crystal & system & method & remark & result \\
\hline
amorphous InZnSnOx (In:Zn:Sn = 46:35:19) & - & r²SCAN+rVV10 & a learned potential made the glass & specific heat capacity in the harmonic approximation at 100 K 0.181 J/(g K); specific heat capacity in the harmonic approximation at 150 K 0.260 J/(g K); specific heat capacity in the harmonic approximation at 200 K 0.321 J/(g K); specific heat capacity in the harmonic approximation at 250 K 0.364 J/(g K); specific heat capacity in the harmonic approximation at room temperature 0.395 J/(g K); specific heat capacity in the harmonic approximation at 400 K 0.434 J/(g K) \\
amorphous Ge0.34Sb0.34Te0.32 & - & r²SCAN+rVV10 & a learned potential made the glass & density 5.77 g/cm3 \\
amorphous O-La-Hf (18.2 at.% La and 18.2 at.% Hf, balance O) & O_i center, mean over sites & hybrid DFT (HSE06) & this method failed its lab check; a learned potential made the glass & U_eff (q = 0) 1.48 eV; U_eff (q = -1) -0.94 eV \\
amorphous Hf64Lu36 oxide & - & r²SCAN+rVV10 & a learned potential made the glass; this method failed its lab check; its conductivities tend to be low & Allen–Feldman κ at 100 K 0.404 W m-1 K-1; Allen–Feldman κ at 150 K 0.551 W m-1 K-1; Allen–Feldman κ at 200 K 0.663 W m-1 K-1; Allen–Feldman κ at 250 K 0.744 W m-1 K-1; Allen–Feldman κ at 400 K 0.872 W m-1 K-1; Allen–Feldman κ at 500 K 0.911 W m-1 K-1 \\